First-principles data

With r2SCAN+rVV10, we obtain for a surface O atom (bonded to H and Si, and to Ga of the adsorbate; donating an H bond to O; 0.3 Å below the adsorbate-free surface's top heavy atom) beside intact adsorbed GaMe2Cl on α-cristobalite SiO2(101) with 4.9 single silanols per nm² (coverage 0.61 per nm²) an internuclear distance of the oxygen-hydrogen bond of 0.98 Å, an internuclear distance of the oxygen-silicon bond of 1.66 Å, a surface–adsorbate O–Ga bond length of 2.13 Å and a hydrogen-bond distance from the donated H to the O acceptor of 2.08 Å.

With HSE06, we obtain for the (Y_Hf–Ta_Hf) defect complex in polar orthorhombic hafnium dioxide (space group #29) (most favourable atomic arrangement for each defect charge) (remark: the supercell may bias an open shell's anisotropy; not checked against measurements) a gradient of formation energy against tensile biaxial strain, (001) plane, charge +1, p-type limit (E_F at VBM) of -61 meV/% and a dE^f/dε under [100] uniaxial tension, charge state +1, E_F = E_V of -5 meV/%.

With PBEsol ΔSCF on r2SCAN+rVV10 geometries, we obtain for an F atom (in F3S; bonded to S; F-S 1.60 Å) of reacted SF4 (split into F3S (on O) and F (on Al)) on bare α-Al2O3(0001) (coverage 0.73 per nm²) (remark: not checked against measurements; other products may be lower) a F 1s CLS relative to gas-phase SF4 (F bonded to S, averaged over 4 atoms) of -1.92 eV.